Simulation summary

compound, space group, case, functional, result
Fe2SbCl, -, two-dimensional crystal, DFT (PBEsol), mean distance to the nearest neighbour 2.453 Å; height between the outermost atoms 3.669 Å; lattice constant a 3.413 Å; mean distance from the Sb site to its 4 nearest neighbours 2.616 Å
PtSn2S5Se, "P3m1, #156", "uniaxial ε_[0001] = +1%, ε_⊥ = 0", PBE+D3(BJ), mean distance to the nearest neighbour 2.536 Å; shortest distance from Sn to its first shell of neighbours 2.578 Å; longest distance from Sn to its first shell of neighbours 2.676 Å
Zr2SnBaO6, "Pmm2, #25", "ε_biax = +1% in the (001) plane, all other strains zero", DFT (r2SCAN), mean distance to the nearest neighbour 2.166 Å; shortest distance from O to its first shell of neighbours 1.990 Å; longest distance from O to its first shell of neighbours 2.386 Å
YAlO3, R-3c, +2.25% shear strain between [0001] and [1-100], DFT (PBEsol), mean distance to the nearest neighbour 1.952 Å; shortest distance from Y to its first shell of neighbours 2.226 Å; longest distance from Y to its first shell of neighbours 2.236 Å
P-gold(I) bromide, -, "uniaxial ε_[100] = +2%, ε_⊥ = 0", PBE+D3(BJ), mean distance to the nearest neighbour 2.482 Å; shortest distance from Br to its first shell of neighbours 2.482 Å; longest distance from Br to its first shell of neighbours 2.482 Å
TaBaS3, "P63/mmc, #194", fixed BaVS3 cell, DFT (PBEsol), mean distance to the nearest neighbour 2.620 Å; mean distance from the Ta site to its 6 nearest neighbours 2.451 Å
ScTiO3, R-3c, on the lattice of ScYO3, DFT (PBEsol), mean distance to the nearest neighbour 2.095 Å; mean distance from the Ti site to its 6 nearest neighbours 2.195 Å
AuNaTe, "Cmcm, #63", fixed AgAuTe cell, DFT (PBEsol), mean distance to the nearest neighbour 2.869 Å; mean distance from the Na site to its 6 nearest neighbours 3.224 Å
ordered W0.5Mo0.5S2, "P-6m2, #187", "ε_biax = +3% in the (0001) plane, all other strains zero", PBE+D3(BJ), mean distance to the nearest neighbour 2.425 Å; shortest distance from W to its first shell of neighbours 2.428 Å; longest distance from W to its first shell of neighbours 2.428 Å
GeO2, I41/amd, on the lattice of TiO2, DFT (PBEsol), mean distance to the nearest neighbour 1.922 Å; mean distance from the Ge site to its 6 nearest neighbours 1.937 Å
hcp Fe, P63/mmc, "+1.5% biaxial strain in the (0001) plane, other dimensions held", DFT (PBEsol), mean distance to the nearest neighbour 2.389 Å; shortest distance from Fe to its first shell of neighbours 2.389 Å; longest distance from Fe to its first shell of neighbours 2.464 Å
TlAuSe2, "I-4m2, #119", fixed AgTlSe2 cell, DFT (r2SCAN), mean distance to the nearest neighbour 2.718 Å; mean distance from the Au site to its 4 nearest neighbours 2.523 Å
rock-salt cadmium telluride, "Fm-3m, #225", "ε_biax = +1% in the (001) plane, all other strains zero", DFT (PBEsol), mean distance to the nearest neighbour 2.993 Å; shortest distance from Cd to its first shell of neighbours 2.993 Å; longest distance from Cd to its first shell of neighbours 3.022 Å
Ru8La3B6, "Fmmm, #69", sheared by +1.8% between the [100] and [001] axes, DFT (r2SCAN), mean distance to the nearest neighbour 2.320 Å; shortest distance from La to its first shell of neighbours 3.056 Å; longest distance from La to its first shell of neighbours 3.734 Å
CsKPtF6, F-43m, "+3% uniaxial strain along [111], other dimensions held", DFT (PBEsol), mean distance to the nearest neighbour 2.185 Å; shortest distance from F to its first shell of neighbours 1.951 Å; longest distance from F to its first shell of neighbours 1.953 Å
ordered Mg0.5Zn0.5O, "Cm, #8", "uniaxial ε_[100] = +1.5%, ε_⊥ = 0", DFT (PBE), mean distance to the nearest neighbour 1.998 Å; shortest distance from O to its first shell of neighbours 1.990 Å; longest distance from O to its first shell of neighbours 2.035 Å
Cu3In2GaSe6, P-4m2, "+1% biaxial strain in the (001) plane, other dimensions held", DFT (PBEsol), mean distance to the nearest neighbour 2.448 Å; shortest distance from Se to its first shell of neighbours 2.401 Å; longest distance from Se to its first shell of neighbours 2.624 Å
WSSe, "P-6m2, #187", "ε_biax = -2.4% in the (0001) plane, all other strains zero", PBE+D3(BJ), mean distance to the nearest neighbour 2.447 Å; shortest distance from W to its first shell of neighbours 2.396 Å; longest distance from W to its first shell of neighbours 2.516 Å
Ni2HfMnO6, R3, on the lattice of Ni2HfTiO6, DFT (PBE), mean distance to the nearest neighbour 1.989 Å; mean distance from the Mn site to its 6 nearest neighbours 1.961 Å
ordered PbS0.125Se0.875, "Amm2, #38", "uniaxial ε_[100] = +2%, ε_⊥ = 0", rev-vdW-DF2, mean distance to the nearest neighbour 3.039 Å; shortest distance from S to its first shell of neighbours 2.944 Å; longest distance from S to its first shell of neighbours 3.196 Å
AlNbO4, P-4m2, on the lattice of ScNbO4, DFT (PBEsol), mean distance to the nearest neighbour 1.935 Å; mean distance from the Al site to its 4 nearest neighbours 1.942 Å
AuCdSb, F-43m, "+2.4% uniaxial strain along [001], other dimensions held", DFT (PBE), mean distance to the nearest neighbour 2.914 Å; shortest distance from Au to its first shell of neighbours 2.914 Å; longest distance from Au to its first shell of neighbours 2.914 Å
GaIn2P2Sb, "Imm2, #44", fixed In2GaAs2Sb cell, DFT (r2SCAN), mean distance to the nearest neighbour 2.538 Å; mean distance from the P site to its 4 nearest neighbours 2.583 Å
Zn2HgCdS4, "P3m1, #156", fixed MgHgZn2S4 cell, DFT (PBE), mean distance to the nearest neighbour 2.407 Å; mean distance from the Cd site to its 4 nearest neighbours 2.504 Å
ordered W0.25Mo0.75, "P2/m, #10", "ε_biax = +1.5% in the (001) plane, all other strains zero", DFT (PBEsol), mean distance to the nearest neighbour 2.718 Å; shortest distance from Mo to its first shell of neighbours 2.715 Å; longest distance from Mo to its first shell of neighbours 2.761 Å
Pb3SnNb2O9, P-3m1, on the lattice of Ba3SnNb2O9, DFT (PBEsol), mean distance to the nearest neighbour 2.103 Å; mean distance from the Pb site to its first shell of neighbours 2.825 Å
ordered ZrSe1.5S0.5, "Cm, #8", "ε_biax = +1% in the (100) plane, all other strains zero", PBE+D3(BJ), mean distance to the nearest neighbour 2.622 Å; shortest distance from Zr to its first shell of neighbours 2.558 Å; longest distance from Zr to its first shell of neighbours 2.705 Å
δ-WN, P-6m2, "-1.5% biaxial strain in the (11-20) plane, other dimensions held", DFT (PBEsol), mean distance to the nearest neighbour 2.156 Å; shortest distance from W to its first shell of neighbours 2.156 Å; longest distance from W to its first shell of neighbours 2.164 Å
InAl2As2Bi, P3m1, on the lattice of InAl2As2Sb, DFT (r2SCAN), mean distance to the nearest neighbour 2.541 Å; mean distance from the Bi site to its 4 nearest neighbours 2.745 Å
willemite-II silicon nitride, "I-43d, #220", "uniaxial ε_[001] = +3%, ε_⊥ = 0", DFT (PBE), mean distance to the nearest neighbour 1.770 Å; shortest distance from N to its first shell of neighbours 1.769 Å; longest distance from N to its first shell of neighbours 1.775 Å
TiPbCl3I3, -, "two-dimensional crystal, in-plane ε_xx = ε_yy = +0.8%", DFT (PBEsol), mean distance to the nearest neighbour 2.578 Å; height between the outermost atoms 2.983 Å; shortest distance from Cl to its first shell of neighbours 2.268 Å; longest distance from Cl to its first shell of neighbours 2.268 Å
SnAg2BaS4, "I222, #23", "ε_biax = +1% in the (001) plane, all other strains zero", DFT (r2SCAN), mean distance to the nearest neighbour 2.542 Å; shortest distance from S to its first shell of neighbours 2.412 Å; longest distance from S to its first shell of neighbours 2.466 Å